Calculated properties

Task: estimate the GGA-PBE result for AgHF2 (R-3m, No. 166).
Answer: density ρ 4.067 g cm⁻³, average distance from each atom to its closest neighbor 1.491 Å, unit-cell parameter a 3.847 Å, lattice constant c 14.04 Å and ⟨d_NN⟩ (Ag site, 6-fold coordination) 2.521 Å

Task: estimate the PET-OMat-S (machine-learned potential) result for NbSi5C6 (P3m1, No. 156).
Answer: formation energy -0.1 eV per atom

Task: estimate the MACE-MPA-0 (machine-learned potential) result for Pb2HfSnO6 (P4mm, No. 99).
Answer: formation energy -2.1 eV per atom

Task: estimate the PET-OMat-S (machine-learned potential) result for BaMnAsBi (I4/mmm, No. 139).
Answer: mean atomic volume 30 Å^3/atom

Task: estimate the DFT-LDA result for AuCl (I4/mmm, No. 139).
Answer: mean density of states in a window of roughly ±0.2 eV centred on E_F 0.299 states/eV per atom and avg. Fermi velocity v_F 7.105 10⁵ m/s

Q: What does LAK give for ordered Ta0.5Nb0.5P (P3m1, No. 156)?
A: The avg. Fermi velocity v_F is 2.005 10⁵ m/s.

Task: estimate the GGA-PBEsol result for CeGa2 (P6/mmm).
Answer: density ρ 7.314 g cm⁻³, average distance from each atom to its closest neighbor 2.688 Å and ⟨d_NN⟩ (Ce site, 12-fold coordination) 3.189 Å

Task: estimate the rev-vdW-DF2 result for HfSiCSn (Pmm2, No. 25).
Answer: mean atomic volume 18 Å^3/atom